Calculated properties

gas-phase reaction of MoCl4 with (CH3)3CNH2 to form Mo((CH3)3CNH)Cl3 by proton transfer and HCl elimination | transition-state theory with Eckart tunneling on r2SCAN-D4//ωB97X-D3(BJ) (remark: the same calculation in ωB97M-V missed its lab check on rates) | log₁₀ of the rate coefficient in cm³ molecule⁻¹ s⁻¹ at 100 °C in the high-pressure limit: -19.0 | log₁₀ of the rate coefficient in cm³ molecule⁻¹ s⁻¹ at 200 °C in the high-pressure limit: -18.1 | log₁₀ of the rate coefficient in cm³ molecule⁻¹ s⁻¹ at 300 °C in the high-pressure limit: -17.5 | log₁₀ of the rate coefficient in cm³ molecule⁻¹ s⁻¹ at 400 °C in the high-pressure limit: -17.0
gas-phase silylation SiH(N(CH3)2)3 + SiH4 → CH3N(CH3)Si(N(CH3)2)(SiH3)N(CH3)CH3 + H2 | transition-state theory with Eckart tunneling on PW6B95-D3(BJ)//ωB97X-D3(BJ) (remark: not checked against measurements) | log₁₀ of the rate coefficient in cm³ molecule⁻¹ s⁻¹ at 100 °C in the high-pressure limit: -50.7 | log₁₀ of the rate coefficient in cm³ molecule⁻¹ s⁻¹ at 200 °C in the high-pressure limit: -43.1 | log₁₀ of the rate coefficient in cm³ molecule⁻¹ s⁻¹ at 300 °C in the high-pressure limit: -38.0 | log₁₀ of the rate coefficient in cm³ molecule⁻¹ s⁻¹ at 400 °C in the high-pressure limit: -34.3
the gas-phase reaction Al(CH3CH(CH3)O)(CH3)2 + Si(OH)(CH3)(OSiH3)2 → Al(OSi(CH3)(OSiH3)2)(CH3CH(CH3)O)(CH3) + CH4, second reactant: a molecular model of a silanol beside a methyl; surface modeled: a low-k organosilicate | transition-state theory with Eckart tunneling on PBE0-D3(BJ)//ωB97X-D3(BJ) (remark: not checked against measurements; overstated, as the saddle lies below the reactants) | log₁₀ of the rate coefficient in cm³ molecule⁻¹ s⁻¹ at 100 °C in the high-pressure limit: -12.8 | log₁₀ of the rate coefficient in cm³ molecule⁻¹ s⁻¹ at 200 °C in the high-pressure limit: -14.0 | log₁₀ of the rate coefficient in cm³ molecule⁻¹ s⁻¹ at 300 °C in the high-pressure limit: -14.8 | log₁₀ of the rate coefficient in cm³ molecule⁻¹ s⁻¹ at 400 °C in the high-pressure limit: -15.2
homogeneous gas reaction in which SiF4 and BH3 swap ligands to yield SiHF3 and BH2F | transition-state theory with Eckart tunneling on PW6B95-D3(BJ)//ωB97X-D3(BJ) (remark: not checked against measurements) | log₁₀ of the rate coefficient in cm³ molecule⁻¹ s⁻¹ at 100 °C in the high-pressure limit: -20.0 | log₁₀ of the rate coefficient in cm³ molecule⁻¹ s⁻¹ at 200 °C in the high-pressure limit: -18.4 | log₁₀ of the rate coefficient in cm³ molecule⁻¹ s⁻¹ at 300 °C in the high-pressure limit: -17.4 | log₁₀ of the rate coefficient in cm³ molecule⁻¹ s⁻¹ at 400 °C in the high-pressure limit: -16.7
the gas-phase ligand exchange SiCl4 + AlH3 → SiHCl3 + AlH2Cl | transition-state theory with Eckart tunneling on CCSD(T)//ωB97X-D3(BJ) (remark: not checked against measurements) | log₁₀ of the rate coefficient in cm³ molecule⁻¹ s⁻¹ at 100 °C in the high-pressure limit: -15.4 | log₁₀ of the rate coefficient in cm³ molecule⁻¹ s⁻¹ at 200 °C in the high-pressure limit: -15.0 | log₁₀ of the rate coefficient in cm³ molecule⁻¹ s⁻¹ at 300 °C in the high-pressure limit: -14.7 | log₁₀ of the rate coefficient in cm³ molecule⁻¹ s⁻¹ at 400 °C in the high-pressure limit: -14.4
gas-phase ligand exchange Ti(N(CH3)2)4 + Si2H6 → TiH(N(CH3)2)3 + CH3N(CH3)SiH2SiH3 | transition-state theory with Eckart tunneling on PBE0-D3(BJ)//ωB97X-D3(BJ) (remark: not checked against measurements) | log₁₀ of the rate coefficient in cm³ molecule⁻¹ s⁻¹ at 100 °C in the high-pressure limit: -21.3 | log₁₀ of the rate coefficient in cm³ molecule⁻¹ s⁻¹ at 200 °C in the high-pressure limit: -20.1 | log₁₀ of the rate coefficient in cm³ molecule⁻¹ s⁻¹ at 300 °C in the high-pressure limit: -19.2 | log₁₀ of the rate coefficient in cm³ molecule⁻¹ s⁻¹ at 400 °C in the high-pressure limit: -18.6
homogeneous gas reaction in which SiF4 and Al(C2H5)3 swap ligands to yield SiF3CH2CH3 and Al(C2H5)2F | transition-state theory with Eckart tunneling on ωB97M-V//ωB97X-D3(BJ) (remark: not checked against measurements) | log₁₀ of the rate coefficient in cm³ molecule⁻¹ s⁻¹ at 100 °C in the high-pressure limit: -19.6 | log₁₀ of the rate coefficient in cm³ molecule⁻¹ s⁻¹ at 200 °C in the high-pressure limit: -18.7 | log₁₀ of the rate coefficient in cm³ molecule⁻¹ s⁻¹ at 300 °C in the high-pressure limit: -18.0 | log₁₀ of the rate coefficient in cm³ molecule⁻¹ s⁻¹ at 400 °C in the high-pressure limit: -17.6
gas-phase abstraction Ni(tmeda)Cl2 + CH3 → Ni(tmeda)Cl + CH3Cl, tmeda: tetramethylethylenediamine | transition-state theory with Eckart tunneling on ωB97M-V//ωB97X-D3(BJ) (remark: not checked against measurements; spin-contaminated; a far lower saddle may exist) | log₁₀ of the rate coefficient in cm³ molecule⁻¹ s⁻¹ at 100 °C in the high-pressure limit: -23.5 | log₁₀ of the rate coefficient in cm³ molecule⁻¹ s⁻¹ at 200 °C in the high-pressure limit: -21.4 | log₁₀ of the rate coefficient in cm³ molecule⁻¹ s⁻¹ at 300 °C in the high-pressure limit: -20.1 | log₁₀ of the rate coefficient in cm³ molecule⁻¹ s⁻¹ at 400 °C in the high-pressure limit: -19.1
abstraction SiH2Cl2(g) + CF3(g) → SiHCl2(g) + CHF3(g) | transition-state theory with Eckart tunneling on r2SCAN-D4//ωB97X-D3(BJ) | log₁₀ of the rate coefficient in cm³ molecule⁻¹ s⁻¹ at 100 °C in the high-pressure limit: -14.0 | log₁₀ of the rate coefficient in cm³ molecule⁻¹ s⁻¹ at 200 °C in the high-pressure limit: -13.8 | log₁₀ of the rate coefficient in cm³ molecule⁻¹ s⁻¹ at 300 °C in the high-pressure limit: -13.7 | log₁₀ of the rate coefficient in cm³ molecule⁻¹ s⁻¹ at 400 °C in the high-pressure limit: -13.6
gas-phase abstraction Ta((CH3)3CN)(N(CH3)2)3 + H → Ta(CH3C(CH2)(CH3)N)(N(CH3)2)3 + H2 | transition-state theory with Eckart tunneling on r2SCAN-D4//ωB97X-D3(BJ) (remark: not checked against measurements) | log₁₀ of the rate coefficient in cm³ molecule⁻¹ s⁻¹ at 100 °C in the high-pressure limit: -11.3 | log₁₀ of the rate coefficient in cm³ molecule⁻¹ s⁻¹ at 200 °C in the high-pressure limit: -11.1 | log₁₀ of the rate coefficient in cm³ molecule⁻¹ s⁻¹ at 300 °C in the high-pressure limit: -10.9 | log₁₀ of the rate coefficient in cm³ molecule⁻¹ s⁻¹ at 400 °C in the high-pressure limit: -10.7
SiH2Cl2 + Si2H6 → SiH3SiH2Cl + SiH3Cl (silylation, gas phase) | transition-state theory with Eckart tunneling on CCSD(T)//ωB97X-D3(BJ) (remark: not checked against measurements) | log₁₀ of the rate coefficient in cm³ molecule⁻¹ s⁻¹ at 100 °C in the high-pressure limit: -49.4 | log₁₀ of the rate coefficient in cm³ molecule⁻¹ s⁻¹ at 200 °C in the high-pressure limit: -42.0 | log₁₀ of the rate coefficient in cm³ molecule⁻¹ s⁻¹ at 300 °C in the high-pressure limit: -37.1 | log₁₀ of the rate coefficient in cm³ molecule⁻¹ s⁻¹ at 400 °C in the high-pressure limit: -33.7
gas-phase protolysis Co(acac)2 + HCl → Co(acac)Cl + Hacac, Hacac: acetylacetone (enol), acac: acetylacetonate | transition-state theory with Eckart tunneling on PW6B95-D3(BJ)//ωB97X-D3(BJ) (remark: the same calculation in ωB97M-V missed its lab check on rates) | log₁₀ of the rate coefficient in cm³ molecule⁻¹ s⁻¹ at 100 °C in the high-pressure limit: -14.1 | log₁₀ of the rate coefficient in cm³ molecule⁻¹ s⁻¹ at 200 °C in the high-pressure limit: -13.8 | log₁₀ of the rate coefficient in cm³ molecule⁻¹ s⁻¹ at 300 °C in the high-pressure limit: -13.6 | log₁₀ of the rate coefficient in cm³ molecule⁻¹ s⁻¹ at 400 °C in the high-pressure limit: -13.4
homogeneous gas reaction in which Sn(CH3)4 and AlH3 swap ligands to yield SnH(CH3)3 and AlH2(CH3) | transition-state theory with Eckart tunneling on ωB97M-V//ωB97X-D3(BJ) (remark: not checked against measurements) | log₁₀ of the rate coefficient in cm³ molecule⁻¹ s⁻¹ at 100 °C in the high-pressure limit: -17.3 | log₁₀ of the rate coefficient in cm³ molecule⁻¹ s⁻¹ at 200 °C in the high-pressure limit: -16.5 | log₁₀ of the rate coefficient in cm³ molecule⁻¹ s⁻¹ at 300 °C in the high-pressure limit: -15.9 | log₁₀ of the rate coefficient in cm³ molecule⁻¹ s⁻¹ at 400 °C in the high-pressure limit: -15.4
abstraction reaction AlH(CH3)2 + H → AlH(CH2)(CH3) + H2 in the gas phase | transition-state theory with Eckart tunneling on r2SCAN-D4//ωB97X-D3(BJ) | log₁₀ of the rate coefficient in cm³ molecule⁻¹ s⁻¹ at 100 °C in the high-pressure limit: -10.9 | log₁₀ of the rate coefficient in cm³ molecule⁻¹ s⁻¹ at 200 °C in the high-pressure limit: -10.8 | log₁₀ of the rate coefficient in cm³ molecule⁻¹ s⁻¹ at 300 °C in the high-pressure limit: -10.7 | log₁₀ of the rate coefficient in cm³ molecule⁻¹ s⁻¹ at 400 °C in the high-pressure limit: -10.6
gas-phase reaction Co(CH2CHCH2)(CO)3 + CH3OH → Co(CH3O)(CO)3 + CH3CHCH2 | transition-state theory with Eckart tunneling on PBE0-D3(BJ)//ωB97X-D3(BJ) (remark: the same calculation in ωB97M-V missed its lab check on rates; needs a change of spin, so may be far slower) | base-10 logarithm of the bimolecular rate constant in cm³ molecule⁻¹ s⁻¹ for the triplet path at 100 °C in the high-pressure limit: -26.2 | base-10 logarithm of the bimolecular rate constant in cm³ molecule⁻¹ s⁻¹ for the triplet path at 200 °C in the high-pressure limit: -23.3 | base-10 logarithm of the bimolecular rate constant in cm³ molecule⁻¹ s⁻¹ for the triplet path at 300 °C in the high-pressure limit: -21.4 | base-10 logarithm of the bimolecular rate constant in cm³ molecule⁻¹ s⁻¹ for the triplet path at 400 °C in the high-pressure limit: -20.0
insertion SiH4(g) + GeH2(g) → GeH3SiH3(g) | transition-state theory with Eckart tunneling on PW6B95-D3(BJ)//ωB97X-D3(BJ) (remark: the same calculation in ωB97M-V missed its lab check on rates; overstated, as the saddle lies below the reactants; may be far slower at low pressure) | log₁₀ of the rate coefficient in cm³ molecule⁻¹ s⁻¹ at 100 °C in the high-pressure limit: -9.9 | log₁₀ of the rate coefficient in cm³ molecule⁻¹ s⁻¹ at 200 °C in the high-pressure limit: -10.3 | log₁₀ of the rate coefficient in cm³ molecule⁻¹ s⁻¹ at 300 °C in the high-pressure limit: -10.6 | log₁₀ of the rate coefficient in cm³ molecule⁻¹ s⁻¹ at 400 °C in the high-pressure limit: -10.7
ligand-exchange reaction Ir(acac)(CO)2 + SiH2Cl2 → IrH(CO)2 + SiHCl2OC(CH3)(CHC(CH3)(O)) in the gas phase, acac: acetylacetonate | transition-state theory with Eckart tunneling on ωB97M-V//ωB97X-D3(BJ) (remark: not checked against measurements) | log₁₀ of the rate coefficient in cm³ molecule⁻¹ s⁻¹ at 100 °C in the high-pressure limit: -27.6 | log₁₀ of the rate coefficient in cm³ molecule⁻¹ s⁻¹ at 200 °C in the high-pressure limit: -24.9 | log₁₀ of the rate coefficient in cm³ molecule⁻¹ s⁻¹ at 300 °C in the high-pressure limit: -23.2 | log₁₀ of the rate coefficient in cm³ molecule⁻¹ s⁻¹ at 400 °C in the high-pressure limit: -22.0
the gas-phase addition MoOF4 + SiH4 → MoH(SiH3O)F4 | transition-state theory with Eckart tunneling on CCSD(T)//ωB97X-D3(BJ) (remark: not checked against measurements; may be far slower at low pressure; its basis overbinds saddles with such heavy atoms, so the barrier is probably too low) | log₁₀ of the rate coefficient in cm³ molecule⁻¹ s⁻¹ at 100 °C in the high-pressure limit: -33.2 | log₁₀ of the rate coefficient in cm³ molecule⁻¹ s⁻¹ at 200 °C in the high-pressure limit: -28.9 | log₁₀ of the rate coefficient in cm³ molecule⁻¹ s⁻¹ at 300 °C in the high-pressure limit: -26.0 | log₁₀ of the rate coefficient in cm³ molecule⁻¹ s⁻¹ at 400 °C in the high-pressure limit: -24.0
gas-phase reaction MoH2Cp2 + Si(NH2)4 → MoH(NH2)Cp2 + SiH(NH2)3, second reactant: a molecular model of an amino group; surface modeled: silicon nitride | transition-state theory with Eckart tunneling on r2SCAN-D4//ωB97X-D3(BJ) (remark: not checked against measurements) | log₁₀ of the rate coefficient in cm³ molecule⁻¹ s⁻¹ at 100 °C in the high-pressure limit: -45.4 | log₁₀ of the rate coefficient in cm³ molecule⁻¹ s⁻¹ at 200 °C in the high-pressure limit: -39.2 | log₁₀ of the rate coefficient in cm³ molecule⁻¹ s⁻¹ at 300 °C in the high-pressure limit: -35.1 | log₁₀ of the rate coefficient in cm³ molecule⁻¹ s⁻¹ at 400 °C in the high-pressure limit: -32.2
ligand-exchange reaction Ir(acac)(CO)2 + SiH2Cl2 → IrCl(CO)2 + SiH2ClOC(CH3)(CHC(CH3)(O)) in the gas phase, acac: acetylacetonate | transition-state theory with Eckart tunneling on PW6B95-D3(BJ)//ωB97X-D3(BJ) (remark: not checked against measurements) | log₁₀ of the rate coefficient in cm³ molecule⁻¹ s⁻¹ at 100 °C in the high-pressure limit: -27.1 | log₁₀ of the rate coefficient in cm³ molecule⁻¹ s⁻¹ at 200 °C in the high-pressure limit: -24.6 | log₁₀ of the rate coefficient in cm³ molecule⁻¹ s⁻¹ at 300 °C in the high-pressure limit: -23.0 | log₁₀ of the rate coefficient in cm³ molecule⁻¹ s⁻¹ at 400 °C in the high-pressure limit: -21.8
SiH2Cl2 + SiH4 → SiH3SiH2Cl + HCl (silylation, gas phase) | transition-state theory with Eckart tunneling on r2SCAN-D4//ωB97X-D3(BJ) (remark: not checked against measurements) | log₁₀ of the rate coefficient in cm³ molecule⁻¹ s⁻¹ at 100 °C in the high-pressure limit: -42.2 | log₁₀ of the rate coefficient in cm³ molecule⁻¹ s⁻¹ at 200 °C in the high-pressure limit: -36.0 | log₁₀ of the rate coefficient in cm³ molecule⁻¹ s⁻¹ at 300 °C in the high-pressure limit: -31.8 | log₁₀ of the rate coefficient in cm³ molecule⁻¹ s⁻¹ at 400 °C in the high-pressure limit: -28.8
abstraction reaction SiH3N(CH3)2 + H → SiH2N(CH3)2 + H2 in the gas phase | transition-state theory with Eckart tunneling on PBE0-D3(BJ)//ωB97X-D3(BJ) | log₁₀ of the rate coefficient in cm³ molecule⁻¹ s⁻¹ at 100 °C in the high-pressure limit: -10.4 | log₁₀ of the rate coefficient in cm³ molecule⁻¹ s⁻¹ at 200 °C in the high-pressure limit: -10.4 | log₁₀ of the rate coefficient in cm³ molecule⁻¹ s⁻¹ at 300 °C in the high-pressure limit: -10.3 | log₁₀ of the rate coefficient in cm³ molecule⁻¹ s⁻¹ at 400 °C in the high-pressure limit: -10.3
gas-phase oxidative addition MoCp(CO)(NO) + CH3OH → MoH(CH3O)Cp(CO)(NO) | transition-state theory with Eckart tunneling on ωB97M-V//ωB97X-D3(BJ) (ωB97X-V for some structures) (remark: this method missed its lab check on rates; may be far slower at low pressure) | log₁₀ of the rate coefficient in cm³ molecule⁻¹ s⁻¹ at 100 °C in the high-pressure limit: -15.5 | log₁₀ of the rate coefficient in cm³ molecule⁻¹ s⁻¹ at 200 °C in the high-pressure limit: -15.4 | log₁₀ of the rate coefficient in cm³ molecule⁻¹ s⁻¹ at 300 °C in the high-pressure limit: -15.3 | log₁₀ of the rate coefficient in cm³ molecule⁻¹ s⁻¹ at 400 °C in the high-pressure limit: -15.2
gas-phase abstraction Ru(C2H5)Cp(CO)2 + CH3 → Ru(C2H4)Cp(CO)2 + CH4 | transition-state theory with Eckart tunneling on ωB97M-V//ωB97X-D3(BJ) (remark: not checked against measurements) | log₁₀ of the rate coefficient in cm³ molecule⁻¹ s⁻¹ at 100 °C in the high-pressure limit: -18.5 | log₁₀ of the rate coefficient in cm³ molecule⁻¹ s⁻¹ at 200 °C in the high-pressure limit: -17.6 | log₁₀ of the rate coefficient in cm³ molecule⁻¹ s⁻¹ at 300 °C in the high-pressure limit: -16.8 | log₁₀ of the rate coefficient in cm³ molecule⁻¹ s⁻¹ at 400 °C in the high-pressure limit: -16.3